Ba2SrZr2PbO9 (P-3m1)
functional: r²SCAN
remark: doubtful: the cell and its end members may not have kept one structure
ΔE_mix vs. P-3m1 Ba3Zr2PbO9 and P-3m1 Sr3Zr2PbO9: 0.011 meV/atom